strontianite (SrCO3) (Pnma) by r2SCAN+rVV10 => cohesion energy 6.15 eV atom⁻¹
La10OSe14 (I4_1/acd) by r2SCAN meta-GGA => cohesion energy 5.55 eV atom⁻¹
B19 PtTi by r2SCAN meta-GGA => cohesion energy 6.17 eV atom⁻¹
ilmenite TiCoO3 by r2SCAN+rVV10 => cohesion energy 6.21 eV atom⁻¹
inverse perovskite BaLiF3 by r2SCAN+rVV10 => cohesion energy 5.15 eV atom⁻¹
L21 GaMnNi2 by r2SCAN+rVV10 => cohesion energy 4.47 eV atom⁻¹
Cs2HgSn3Se8 (cesium mercury tin selenide) (P2_12_12_1) by r2SCAN meta-GGA => cohesion energy 3.00 eV atom⁻¹
CsSbS2 (P21/c) by r2SCAN+rVV10 => cohesion energy 3.32 eV atom⁻¹